Computed values

WC run on monoclinic Ca₆Al₂N (calcium aluminum nitride) (space group C2/m) finished: density of states within about 0.2 eV of the Fermi energy = 1.102 states/eV per atom
PBEsol+D3 run on BaCuSn3 (space group I4mm) finished: density of states within about 0.2 eV of the Fermi energy = 0.286 states/eV per atom
HISS run on CaAu2P (space group Cm) finished: density of states within about 0.2 eV of the Fermi energy = 0.352 states/eV per atom, avg. Fermi velocity vF = 5.395 10⁵ m/s
rVV10 run on orthorhombic PtPbSeTe (space group Pmn2₁) finished: density of states within about 0.2 eV of the Fermi energy = 0.471 states/eV per atom
r2SCAN+rVV10 run on B2 MnPd, under biaxial strain of +2% in the (110) plane, other dimensions fixed (remark: not the ground state) finished: density of states within about 0.2 eV of the Fermi energy = 0.517 states/eV per atom, spin polarization P close to the Fermi level = -44.00 %, largest single-site spin moment (m_max) = 4.292 μB; vs lab value: unstrained MnPd (P4/mmm): ordered moment 4.4 μB (for Mn, neutron diffraction)
rSCAN run on cubic TiCu₂Zn intermetallic (space group Fm3̄m), in the unit cell of ZrCu₂Zn finished: density of states within about 0.2 eV of the Fermi energy = 0.449 states/eV per atom, avg. Fermi velocity vF = 4.402 10⁵ m/s
r2SCAN+D3(BJ)-ATM run on tetragonal CdY₂ScN (cadmium yttrium scandium nitride) (space group P4/mmm) finished: density of states within about 0.2 eV of the Fermi energy = 0.589 states/eV per atom
LDA run on trigonal SnPtS₂Se₂ (space group P3̄m1), biaxially strained by +2% in the (0001) plane finished: density of states within about 0.2 eV of the Fermi energy = 0.148 states/eV per atom